Computed values

| Formula | Case | Theory | Remark | Result |
|---|---|---|---|---|
| the gas-phase reaction CoCp(CO)2 → CoCp(CO) + CO | - | a collision-limit estimate on ωB97M-V//PBE0-D3(BJ) | not checked against measurements; may be wrong, to judge by measurements; unsure, as CCSD(T) disagrees | maximum possible log10 k∞ at 200 °C, k∞ in s⁻¹ 6.3; maximum possible log10 k∞ at 300 °C, k∞ in s⁻¹ 8.4; maximum possible log10 k∞ at 400 °C, k∞ in s⁻¹ 9.9 |
| gas-phase reaction BiMe2(tBu) → BiMe2 + tBu | - | a collision-limit estimate on ωB97M-V//PBE0-D3(BJ) | not checked against measurements | maximum possible log10 k∞ at 200 °C, k∞ in s⁻¹ 0.1; maximum possible log10 k∞ at 300 °C, k∞ in s⁻¹ 3.5; maximum possible log10 k∞ at 400 °C, k∞ in s⁻¹ 5.9 |
| the gas-phase reaction GeCl3(OiPr) → GeCl2(OiPr) + Cl | - | a collision-limit estimate on PBE0-D3(BJ) | not checked against measurements | maximum possible log10 k∞ at 200 °C, k∞ in s⁻¹ -23.4; maximum possible log10 k∞ at 300 °C, k∞ in s⁻¹ -16.3; maximum possible log10 k∞ at 400 °C, k∞ in s⁻¹ -11.3 |
| the gas-phase reaction Sn(NMe2)3 → Sn(NMe2)2 + NMe2 | - | a collision-limit estimate on PBE0-D3(BJ) | not checked against measurements | maximum possible log10 k∞ at 200 °C, k∞ in s⁻¹ 10.1; maximum possible log10 k∞ at 300 °C, k∞ in s⁻¹ 11.7; maximum possible log10 k∞ at 400 °C, k∞ in s⁻¹ 12.8 |
| gas-phase reaction YCp2(OH) → YCp2 + OH | - | a collision-limit estimate on ωB97M-V//PBE0-D3(BJ) | not checked against measurements | maximum possible log10 k∞ at 200 °C, k∞ in s⁻¹ -41.9; maximum possible log10 k∞ at 300 °C, k∞ in s⁻¹ -31.6; maximum possible log10 k∞ at 400 °C, k∞ in s⁻¹ -24.4 |
| gas-phase reaction SnI → Sn + I | - | a collision-limit estimate on ωB97M-V//PBE0-D3(BJ) | not checked against measurements; spin-orbit coupling is treated only roughly | maximum possible log10 k∞ at 200 °C, k∞ in s⁻¹ -12.8; maximum possible log10 k∞ at 300 °C, k∞ in s⁻¹ -8.2; maximum possible log10 k∞ at 400 °C, k∞ in s⁻¹ -4.9 |
| gas-phase reaction [Li(OH)]2 → 2 Li(OH) | - | a collision-limit estimate on ωB97M(2)//PBE0-D3(BJ) | not checked against measurements | maximum possible log10 k∞ at 200 °C, k∞ in s⁻¹ -11.0; maximum possible log10 k∞ at 300 °C, k∞ in s⁻¹ -6.1; maximum possible log10 k∞ at 400 °C, k∞ in s⁻¹ -2.7 |
| gas-phase reaction PH2(NHtBu) → PH2 + NHtBu | - | a collision-limit estimate on ωB97M-V//PBE0-D3(BJ) | not checked against measurements | maximum possible log10 k∞ at 200 °C, k∞ in s⁻¹ -14.8; maximum possible log10 k∞ at 300 °C, k∞ in s⁻¹ -8.9; maximum possible log10 k∞ at 400 °C, k∞ in s⁻¹ -4.7 |
| gas-phase reaction Hf(vinyl)(NMe2)3 → Hf(NMe2)3 + vinyl | - | a collision-limit estimate on ωB97M-V//PBE0-D3(BJ) | not checked against measurements | maximum possible log10 k∞ at 200 °C, k∞ in s⁻¹ -23.0; maximum possible log10 k∞ at 300 °C, k∞ in s⁻¹ -15.7; maximum possible log10 k∞ at 400 °C, k∞ in s⁻¹ -10.6 |
| gas-phase reaction PtI → Pt + I | - | a collision-limit estimate on PBE0-D3(BJ) | not checked against measurements; spin-orbit coupling is treated only roughly; a ground state's spin is unsure | maximum possible log10 k∞ at 200 °C, k∞ in s⁻¹ -10.9; maximum possible log10 k∞ at 300 °C, k∞ in s⁻¹ -6.4; maximum possible log10 k∞ at 400 °C, k∞ in s⁻¹ -3.3 |
| gas-phase reaction Hf(MeCp)2Me(OMe) → Hf(MeCp)2Me + OMe | - | a collision-limit estimate on r2SCAN-D4//PBE0-D3(BJ) | not checked against measurements | maximum possible log10 k∞ at 200 °C, k∞ in s⁻¹ -27.4; maximum possible log10 k∞ at 300 °C, k∞ in s⁻¹ -19.3; maximum possible log10 k∞ at 400 °C, k∞ in s⁻¹ -13.5 |
| gas-phase reaction Hf(MeCp)Br3 → Hf(MeCp)Br2 + Br | - | a collision-limit estimate on ωB97M-V//PBE0-D3(BJ) | not checked against measurements | maximum possible log10 k∞ at 200 °C, k∞ in s⁻¹ -27.9; maximum possible log10 k∞ at 300 °C, k∞ in s⁻¹ -20.0; maximum possible log10 k∞ at 400 °C, k∞ in s⁻¹ -14.5 |
| gas-phase reaction ZrCp(NMe2)3 → Zr(NMe2)3 + Cp | - | a collision-limit estimate on PBE0-D3(BJ) | not checked against measurements | maximum possible log10 k∞ at 200 °C, k∞ in s⁻¹ -22.8; maximum possible log10 k∞ at 300 °C, k∞ in s⁻¹ -15.3; maximum possible log10 k∞ at 400 °C, k∞ in s⁻¹ -10.0 |
| gas-phase reaction [Sr(OEt)2]2 → 2 Sr(OEt)2 | - | a collision-limit estimate on ωB97M(2)//PBE0-D3(BJ) | not checked against measurements | maximum possible log10 k∞ at 200 °C, k∞ in s⁻¹ -6.8; maximum possible log10 k∞ at 300 °C, k∞ in s⁻¹ -2.0; maximum possible log10 k∞ at 400 °C, k∞ in s⁻¹ 1.4 |
| gas-phase reaction [CdCl2]2 → 2 CdCl2 | - | a collision-limit estimate on PBE0-D3(BJ) | not checked against measurements | maximum possible log10 k∞ at 200 °C, k∞ in s⁻¹ 6.5; maximum possible log10 k∞ at 300 °C, k∞ in s⁻¹ 8.2; maximum possible log10 k∞ at 400 °C, k∞ in s⁻¹ 9.4 |
| gas-phase reaction Ta(CF3)Cl4 → Ta(CF3)Cl3 + Cl | - | a collision-limit estimate on r2SCAN-D4//PBE0-D3(BJ) | not checked against measurements | maximum possible log10 k∞ at 200 °C, k∞ in s⁻¹ -24.0; maximum possible log10 k∞ at 300 °C, k∞ in s⁻¹ -16.8; maximum possible log10 k∞ at 400 °C, k∞ in s⁻¹ -11.8 |
| gas-phase reaction HfF4(NH3) → HfF4 + NH3 | - | a collision-limit estimate on CCSD(T)//PBE0-D3(BJ) | not checked against measurements | maximum possible log10 k∞ at 200 °C, k∞ in s⁻¹ 5.8; maximum possible log10 k∞ at 300 °C, k∞ in s⁻¹ 7.7; maximum possible log10 k∞ at 400 °C, k∞ in s⁻¹ 9.0 |
| the gas-phase reaction Bi(CF3)Cl2 → BiCl2 + CF3 | - | a collision-limit estimate on PBE0-D3(BJ) | not checked against measurements | maximum possible log10 k∞ at 200 °C, k∞ in s⁻¹ -0.4; maximum possible log10 k∞ at 300 °C, k∞ in s⁻¹ 3.0; maximum possible log10 k∞ at 400 °C, k∞ in s⁻¹ 5.3 |
| gas-phase reaction WCl5(AsH3) → WCl5 + AsH3 | - | a collision-limit estimate on r2SCAN-D4//PBE0-D3(BJ) | not checked against measurements; spin-orbit coupling is treated only roughly | maximum possible log10 k∞ at 200 °C, k∞ in s⁻¹ 12.3; maximum possible log10 k∞ at 300 °C, k∞ in s⁻¹ 13.1 |
| the gas-phase reaction RhCp(cod) → Rh(cod) + Cp | cod: 1,5-cyclooctadiene | a collision-limit estimate on r2SCAN-D4//PBE0-D3(BJ) | not checked against measurements | maximum possible log10 k∞ at 200 °C, k∞ in s⁻¹ -21.6; maximum possible log10 k∞ at 300 °C, k∞ in s⁻¹ -14.3; maximum possible log10 k∞ at 400 °C, k∞ in s⁻¹ -9.1 |
| the gas-phase reaction SiHEt3 → SiHEt2 + Et | - | a collision-limit estimate on ωB97M(2)//PBE0-D3(BJ) | not checked against measurements | maximum possible log10 k∞ at 200 °C, k∞ in s⁻¹ -20.3; maximum possible log10 k∞ at 300 °C, k∞ in s⁻¹ -13.2; maximum possible log10 k∞ at 400 °C, k∞ in s⁻¹ -8.1 |
| gas-phase reaction Bi(NH2)3 → Bi(NH2)2 + NH2 | - | a collision-limit estimate on ωB97M(2)//PBE0-D3(BJ) | not checked against measurements | maximum possible log10 k∞ at 200 °C, k∞ in s⁻¹ -9.0; maximum possible log10 k∞ at 300 °C, k∞ in s⁻¹ -4.2; maximum possible log10 k∞ at 400 °C, k∞ in s⁻¹ -0.9 |
| gas-phase reaction Al(NMe2)(OH)2 → Al(OH)2 + NMe2 | - | a collision-limit estimate on PBE0-D3(BJ) | not checked against measurements | maximum possible log10 k∞ at 200 °C, k∞ in s⁻¹ -20.8; maximum possible log10 k∞ at 300 °C, k∞ in s⁻¹ -13.9; maximum possible log10 k∞ at 400 °C, k∞ in s⁻¹ -9.0 |
| gas-phase reaction InHBr2 → InHBr + Br | - | a collision-limit estimate on PBE0-D3(BJ) | not checked against measurements | maximum possible log10 k∞ at 200 °C, k∞ in s⁻¹ -19.4; maximum possible log10 k∞ at 300 °C, k∞ in s⁻¹ -13.1; maximum possible log10 k∞ at 400 °C, k∞ in s⁻¹ -8.7 |
| gas-phase reaction BH2(NiPr2) → BH2 + NiPr2 | - | a collision-limit estimate on PBE0-D3(BJ) | not checked against measurements | maximum possible log10 k∞ at 200 °C, k∞ in s⁻¹ -39.2; maximum possible log10 k∞ at 300 °C, k∞ in s⁻¹ -28.9; maximum possible log10 k∞ at 400 °C, k∞ in s⁻¹ -21.7 |
| gas-phase reaction CHI3 → CI3 + H | - | a collision-limit estimate on ωB97M(2)//PBE0-D3(BJ) | not checked against measurements | maximum possible log10 k∞ at 200 °C, k∞ in s⁻¹ -25.5; maximum possible log10 k∞ at 300 °C, k∞ in s⁻¹ -18.1; maximum possible log10 k∞ at 400 °C, k∞ in s⁻¹ -12.9 |
| gas-phase reaction AlH2Cl → AlHCl + H | - | a collision-limit estimate on PBE0-D3(BJ) | not checked against measurements | maximum possible log10 k∞ at 200 °C, k∞ in s⁻¹ -19.6; maximum possible log10 k∞ at 300 °C, k∞ in s⁻¹ -13.2; maximum possible log10 k∞ at 400 °C, k∞ in s⁻¹ -8.7 |
| gas-phase reaction HfCp2Me2 → HfCp2Me + Me | - | a collision-limit estimate on ωB97M-V//PBE0-D3(BJ) | not checked against measurements | maximum possible log10 k∞ at 200 °C, k∞ in s⁻¹ -12.6; maximum possible log10 k∞ at 300 °C, k∞ in s⁻¹ -7.1; maximum possible log10 k∞ at 400 °C, k∞ in s⁻¹ -3.3 |
| gas-phase reaction TeH(SiH3) → TeH + SiH3 | - | a collision-limit estimate on ωB97M(2)//PBE0-D3(BJ) | not checked against measurements; spin-orbit coupling is treated only roughly | maximum possible log10 k∞ at 200 °C, k∞ in s⁻¹ -12.4; maximum possible log10 k∞ at 300 °C, k∞ in s⁻¹ -7.4; maximum possible log10 k∞ at 400 °C, k∞ in s⁻¹ -3.8 |
| gas-phase reaction Cu(hfac)(C2Me2) → Cu(hfac) + butyne | C2Me2: 2-butyne, butyne: 2-butyne, hfac: hexafluoroacetylacetonato | a collision-limit estimate on ωB97M(2)//PBE0-D3(BJ) | not checked against measurements | maximum possible log10 k∞ at 200 °C, k∞ in s⁻¹ -1.7; maximum possible log10 k∞ at 300 °C, k∞ in s⁻¹ 1.9; maximum possible log10 k∞ at 400 °C, k∞ in s⁻¹ 4.4 |
| gas-phase reaction SiMe3(OiPr) → SiMe3 + OiPr | - | a collision-limit estimate on PBE0-D3(BJ) | not checked against measurements | maximum possible log10 k∞ at 200 °C, k∞ in s⁻¹ -32.1; maximum possible log10 k∞ at 300 °C, k∞ in s⁻¹ -23.0; maximum possible log10 k∞ at 400 °C, k∞ in s⁻¹ -16.7 |
| gas-phase reaction ZrMe(NMe2)3 → ZrMe(NMe2)2 + NMe2 | - | a collision-limit estimate on ωB97M(2)//PBE0-D3(BJ) | not checked against measurements | maximum possible log10 k∞ at 200 °C, k∞ in s⁻¹ -22.1; maximum possible log10 k∞ at 300 °C, k∞ in s⁻¹ -14.7; maximum possible log10 k∞ at 400 °C, k∞ in s⁻¹ -9.5 |